Relaxed structures from a DFT study of a vacancy of Se next to interstitial H in ZnSe (F-43m)

They can include metastable forms, forms that only their symmetry keeps from distorting, and reference structures, such as a clean host or a free molecule. Many lattices were held, and may come from another functional. Learned potentials proposed many of the starting structures, and made any amorphous part.

A supercell with the defect (1 H, 31 Se and 32 Zn atoms, charge -1), relaxed in r2SCAN:
64
Lattice="0 11.333 0 -11.333 0 0 0 0 11.333" pbc="T T T"
Zn -8.552 2.781 0.044
Zn -5.622 5.711 0.05
Zn -5.619 0.035 0.072
Zn -2.87 2.772 0.071
Zn -11.298 5.715 0.072
Zn -8.561 8.462 0.072
H -1.364 9.968 0.121
Se -10.061 1.272 1.337
Se -4.103 7.23 1.333
Se -7.088 4.246 1.426
Se -1.418 4.249 1.416
Se -7.084 9.915 1.416
Se -4.083 1.241 1.522
Se -10.093 7.252 1.523
Zn -5.597 2.749 2.775
Zn -0.035 2.765 2.814
Zn -8.584 5.737 2.775
Zn -2.826 5.72 2.812
Zn -5.612 8.507 2.811
Zn -8.568 11.298 2.814
Zn -0.587 9.012 2.925
Zn -2.323 10.747 2.925
Se -7.105 1.411 4.194
Se -9.922 4.228 4.194
Se -4.254 4.262 4.196
Se -7.071 7.08 4.196
Se -1.421 1.389 4.272
Se -1.433 7.072 4.294
Se -9.944 9.913 4.272
Se -4.261 9.9 4.294
Zn -5.695 0.003 5.636
Zn -8.494 2.838 5.63
Zn -2.838 2.842 5.625
Zn -11.33 5.637 5.636
Zn -5.676 5.657 5.637
Zn -8.491 8.495 5.626
Zn -11.295 0.039 5.701
Zn -2.881 8.452 5.707
Se -4.286 1.452 7.046
Se -9.881 7.047 7.046
Se -9.879 1.455 7.116
Se -7.083 4.25 7.079
Se -1.426 4.256 7.077
Se -4.286 7.047 7.131
Se -7.076 9.907 7.076
Se -1.417 9.916 7.078
Zn -2.861 0.031 8.446
Zn -11.302 8.472 8.445
Zn -8.457 0.009 8.505
Zn -5.672 2.844 8.526
Zn -11.324 2.876 8.506
Zn -2.839 5.646 8.537
Zn -8.489 5.66 8.526
Zn -5.687 8.495 8.537
Se -1.456 1.465 9.854
Se -1.368 7.074 9.892
Se -9.868 9.877 9.854
Se -4.259 9.965 9.893
Se -7.065 1.421 9.958
Se -4.247 4.238 9.967
Se -9.912 4.268 9.959
Se -7.095 7.086 9.967
Zn -0.184 11.148 11.125
Zn -2.585 8.747 11.211

A supercell with the defect (1 H, 31 Se and 32 Zn atoms, charge -1), relaxed in HSE06:
64
Lattice="0 11.333 0 -11.333 0 0 0 0 11.333" pbc="T T T"
Zn -8.552 2.781 0.047
Zn -5.616 0.031 0.07
Zn -2.868 2.767 0.071
Zn -11.303 5.716 0.07
Zn -5.62 5.713 0.054
Zn -8.566 8.464 0.071
H -1.365 9.968 0.13
Se -10.062 1.272 1.335
Se -4.1 7.234 1.335
Se -7.087 4.247 1.428
Se -1.419 4.247 1.415
Se -7.086 9.914 1.415
Se -4.079 1.234 1.529
Se -10.1 7.252 1.528
Zn -5.596 2.749 2.773
Zn -0.033 2.765 2.814
Zn -8.585 5.737 2.773
Zn -2.82 5.721 2.811
Zn -5.613 8.513 2.812
Zn -8.568 11.3 2.813
Zn -0.575 8.998 2.915
Zn -2.332 10.757 2.916
Se -7.106 1.412 4.194
Se -9.922 4.228 4.195
Se -4.255 4.263 4.195
Se -7.071 7.079 4.195
Se -1.425 1.392 4.271
Se -1.43 7.069 4.295
Se -9.942 9.909 4.27
Se -4.265 9.904 4.296
Zn -5.696 0.008 5.64
Zn -8.492 2.841 5.631
Zn -2.839 2.848 5.629
Zn -11.327 5.638 5.64
Zn -5.679 5.655 5.635
Zn -8.486 8.495 5.628
Zn -11.294 0.04 5.692
Zn -2.884 8.45 5.7
Se -4.287 1.455 7.049
Se -9.878 7.045 7.049
Se -9.879 1.454 7.115
Se -7.083 4.25 7.081
Se -1.424 4.256 7.082
Se -4.289 7.044 7.13
Se -7.077 9.909 7.082
Se -1.418 9.915 7.068
Zn -2.86 0.027 8.439
Zn -11.305 8.473 8.44
Zn -8.457 0.013 8.509
Zn -5.673 2.848 8.529
Zn -11.319 2.876 8.509
Zn -2.842 5.644 8.537
Zn -8.485 5.659 8.529
Zn -5.689 8.491 8.537
Se -1.456 1.463 9.852
Se -1.37 7.074 9.891
Se -9.869 9.876 9.852
Se -4.259 9.963 9.89
Se -7.064 1.422 9.963
Se -4.249 4.237 9.972
Se -9.912 4.269 9.963
Se -7.096 7.084 9.972
Zn -0.178 11.154 11.124
Zn -2.592 8.742 11.212

A supercell with the defect (1 H, 31 Se and 32 Zn atoms, charge -1), relaxed in PBEsol:
64
Lattice="0 11.333 0 -11.333 0 0 0 0 11.333" pbc="T T T"
Zn -8.549 2.784 0.042
Zn -5.624 5.709 0.05
Zn -5.619 0.034 0.069
Zn -2.872 2.769 0.071
Zn -11.299 5.713 0.068
Zn -8.564 8.462 0.071
H -1.341 9.992 0.148
Se -10.054 1.279 1.335
Se -4.105 7.228 1.333
Se -7.088 4.246 1.428
Se -1.419 4.248 1.414
Se -7.085 9.914 1.414
Se -4.084 1.237 1.529
Se -10.095 7.248 1.527
Zn -5.601 2.752 2.777
Zn -0.034 2.767 2.812
Zn -8.582 5.733 2.777
Zn -2.829 5.717 2.809
Zn -5.616 8.504 2.81
Zn -8.566 11.299 2.812
Zn -0.593 8.988 2.918
Zn -2.343 10.738 2.919
Se -7.106 1.41 4.195
Se -9.923 4.227 4.195
Se -4.253 4.26 4.198
Se -7.073 7.08 4.198
Se -1.424 1.378 4.26
Se -1.435 7.067 4.293
Se -9.955 9.908 4.26
Se -4.266 9.898 4.294
Zn -5.698 0.003 5.641
Zn -8.495 2.838 5.631
Zn -2.836 2.839 5.625
Zn -11.33 5.635 5.64
Zn -5.678 5.655 5.638
Zn -8.494 8.497 5.626
Zn -11.295 0.037 5.694
Zn -2.881 8.451 5.702
Se -4.285 1.451 7.047
Se -9.882 7.048 7.047
Se -9.881 1.452 7.112
Se -7.083 4.249 7.08
Se -1.427 4.257 7.079
Se -4.285 7.048 7.129
Se -7.077 9.907 7.08
Se -1.418 9.915 7.068
Zn -2.858 0.027 8.444
Zn -11.306 8.475 8.445
Zn -8.457 0.012 8.506
Zn -5.672 2.846 8.526
Zn -11.322 2.876 8.505
Zn -2.84 5.65 8.54
Zn -8.487 5.662 8.526
Zn -5.683 8.493 8.54
Se -1.456 1.468 9.849
Se -9.865 9.877 9.85
Se -1.369 7.084 9.9
Se -4.249 9.964 9.9
Se -7.064 1.421 9.958
Se -4.247 4.238 9.968
Se -9.911 4.268 9.957
Se -7.095 7.087 9.968
Zn -0.161 11.172 11.115
Zn -2.575 8.759 11.241

A supercell with the defect (1 H, 31 Se and 32 Zn atoms, charge -1), relaxed in RPBE:
64
Lattice="0 11.333 0 -11.333 0 0 0 0 11.333" pbc="T T T"
Zn -2.518 8.815 0.049
Zn -5.615 0.024 0.064
Zn -8.549 2.784 0.05
Zn -2.865 2.764 0.077
Zn -11.309 5.718 0.064
Zn -5.621 5.712 0.065
Zn -8.569 8.469 0.077
H -1.288 10.045 0.119
Se -10.054 1.279 1.338
Se -4.103 7.229 1.345
Se -7.088 4.245 1.437
Se -1.42 4.249 1.419
Se -7.084 9.913 1.419
Se -4.063 1.211 1.536
Se -10.123 7.271 1.536
Zn -5.595 2.735 2.773
Zn -0.048 2.755 2.819
Zn -8.599 5.738 2.773
Zn -2.835 5.714 2.822
Zn -5.619 8.498 2.822
Zn -0.614 8.945 2.801
Zn -2.388 10.719 2.801
Zn -8.578 11.285 2.819
Se -1.45 1.338 4.227
Se -7.111 1.402 4.19
Se -9.931 4.221 4.19
Se -4.259 4.248 4.2
Se -7.085 7.074 4.2
Se -9.995 9.883 4.227
Se -1.431 7.076 4.288
Se -4.257 9.902 4.287
Zn -5.693 0.006 5.637
Zn -8.493 2.84 5.627
Zn -2.829 2.821 5.616
Zn -11.327 5.64 5.637
Zn -5.679 5.654 5.64
Zn -8.512 8.504 5.616
Zn -11.306 0.027 5.681
Zn -2.88 8.453 5.708
Se -9.884 1.449 7.1
Se -4.284 1.448 7.051
Se -7.085 4.248 7.082
Se -1.436 4.266 7.072
Se -9.885 7.049 7.052
Se -4.288 7.045 7.138
Se -7.068 9.897 7.071
Se -1.418 9.915 7.081
Zn -8.441 0.017 8.489
Zn -2.863 0.02 8.461
Zn -5.667 2.849 8.529
Zn -11.315 2.892 8.49
Zn -8.484 5.666 8.529
Zn -11.313 8.471 8.461
Zn -2.834 5.662 8.563
Zn -5.671 8.499 8.563
Se -1.45 1.488 9.839
Se -9.846 9.882 9.839
Se -1.391 7.114 9.941
Se -4.219 9.942 9.94
Se -7.06 1.423 9.962
Se -4.247 4.237 9.98
Se -9.91 4.274 9.963
Se -7.096 7.086 9.98
Zn -0.126 11.207 11.103
